Formula  Space group  System  Method  Result
Pd5InAs  P4/mmm  -1% biaxial strain parallel to (001)  PBE  volume 16.4 Å³ per atom
YAl3  Pm-3m  at the lattice parameters of YPt3  vdW-DF-cx  elastic constant C44 100.4 GPa; Poisson's ratio (Hill average) 0.208; longitudinal speed of sound in a polycrystal 7.793 km/s; transverse speed of sound in a polycrystal 4.733 km/s; elastic Debye temperature 606.3 K